{"compound": "interstitial O at the asymmetric 35.4° grain boundary (1 -4 1)/(-11 -4 5) (Σ27) in bcc Mo", "system": "site ranked 55 of 87 from the most stable by a learned potential, 0.79 solute atoms per nm²", "method": "r2SCAN + Landauer transport", "remark": "this method missed its lab check on pure metals' clean boundaries; the solute changed the boundary's structure", "specific resistance added to the clean boundary's [fΩ m²]": 0.063, "specific resistance [fΩ m²]": 1.01, "mean electron reflection probability (incident from the (1 -4 1) grain) [%]": 55.5, "mean electron reflection probability (incident from the (-11 -4 5) grain) [%]": 54.8, "Landauer conductance per area [×10¹⁵ S/m²]": 0.5471}
{"compound": "interstitially dissolved sulfur at the asymmetric 70° boundary between (10 -6 -4 1) and (8 -6 -2 -9) facing planes in hcp ruthenium", "system": "MLIP stability rank 55/76 (rank 1 most stable), solute coverage 0.99 atoms/nm²", "method": "LAK + Landauer transport", "remark": "the same calculation in r2SCAN missed its lab check on pure metals' clean boundaries", "specific resistance added to the clean boundary's [fΩ m²]": 0.132, "specific resistance [fΩ m²]": 0.897, "mean electron reflection probability (incident from the (10 -6 -4 1) grain) [%]": 56.0, "mean electron reflection probability (incident from the (8 -6 -2 -9) grain) [%]": 61.3, "Landauer conductance per area [×10¹⁵ S/m²]": 0.6535}